First-principles data

crystal; symmetry; system; theory; remark; result
gaseous SbMe2(tBu); -; name: (tert-butyl)dimethylantimony; ωB97M-V//ωB97X-D3(BJ); -; "Sb 5p AO contribution to the ionized MO (vertical ionization) 58 %; C 2p AO contribution to the ionized MO (vertical ionization) 20 %; Sb 5s AO contribution to the ionized MO (vertical ionization) 12 %; H 1s AO contribution to the ionized MO (vertical ionization) 8 %; rms radius of the hole orbital for vertical ionization 2.0 Å"
4H-SiC; P63mc, #186; Rh interstitial (Rh(i)), 4H polytype, charge +1, spin 1, about C3v symmetry, nucleus: Si with 4 C at 1.79 to 2.04 Å and 1 Rh at 2.17 Å, 2.17 Å from the atom with the most spin, mean of 3 alike; r2SCAN on HSE06 geometries; the ground state is unsure; net spin within the atom's Voronoi cell 0.040 electrons